Simulation summary

According to rev-vdW-DF2, I adsorbed on the Si-terminated (112) surface of tetragonal WSi2 with 14.5 preadsorbed F atoms per nm² (simulation cell of 1.24 nm² in the surface plane) (remark: the surface itself rearranges; the layer rearranges into a higher form than its reference, and a lower one may exist; an adsorbed state may be short-lived; the layer has a lower arrangement that the search missed; may include a further rebuilding of the surface) has a minimum adsorbate–surface I–Si distance of 2.45 Å.